interstitial H near the interface of pseudomorphic Si on Si0.75Ge0.25(001) (depth 4.1 Å in Si (interface 1), bonded to 2 Si in charge state +1 and to 1 Si in charge state -1) was studied in TASK (remark: one site in one model; shallow levels aren't counted), where its stable charge state at the VBM of Si₀.₇₅Ge₀.₂₅ equals 1 e and its stable charge q at the Si₀.₇₅Ge₀.₂₅ conduction-band edge Fermi level position equals -1 e.

Ti at the Si site with added H near the interface of a HfO₂/SiO₂ bilayer on Si₀.₇₅Ge₀.₂₅(001) strained to match Si (3.2 Å deep in Si₀.₇₅Ge₀.₂₅, from interface 1 at its top (001) face bordering SiO₂) was studied in TASK (remark: one site in one model; shallow levels aren't counted; the passivant doesn't stay bonded at the defect; includes a wider rearrangement of the stack), where its stable charge state at the VBM of Si₀.₇₅Ge₀.₂₅ equals 1 e and its stable charge q at the Si₀.₇₅Ge₀.₂₅ conduction-band edge Fermi level position equals -1 e.

an O vacancy with added F near the interface of SiO2 on Si0.75Ge0.25(001) strained to Si (0.4 Å into the amorphous SiO2 from interface 1) was studied in TASK (remark: one site in one model; shallow levels aren't counted; its depth differs with its charge), where its stable charge state at the VBM of Si₀.₇₅Ge₀.₂₅ equals 1 e and its stable charge q at the Si₀.₇₅Ge₀.₂₅ conduction-band edge Fermi level position equals -1 e.